α-quartz silica, magnesium-for-silicon substitution neighboring a gallium-for-silicon substitution, charge 0, spin 1/2, about C1 symmetry, nucleus: Ga with 4 O at 1.74 to 2.21 Å, part of the defect, 3.55 Å from the atom with the most spin; r2SCAN on HSE06 geometries (remark: the isotropic part lacks core polarization; in a test radical the isotropic part was over 25% off the all-electron value); isotropic ⁶⁹Ga hyperfine coupling a -0.69 MHz; axial ⁶⁹Ga hyperfine coupling b (A∥ = a + 2b) 0.33 MHz